Simulation summary

Mo(110) (clean surface), surface Mo atom (bonded to 10 Mo, and to 2 C and Ru of the adsorbate; 0.2 Å above the adsorbate-free surface's top heavy atom) beside intact adsorbed RuCp2, θ = 0.89 nm⁻²
functional: r2SCAN+rVV10
remark: partly dissociated, with a bond stretched by over 18%
minimum bond distance r_min(Mo–Mo): 2.64 Å
longest Mo-Mo bond distance: 3.21 Å
distance from Mo to the nearest C atom of the adsorbate: 2.19 Å
longest Mo–C bond length to the adsorbate: 2.36 Å
surface–adsorbate Mo–Ru bond length: 2.75 Å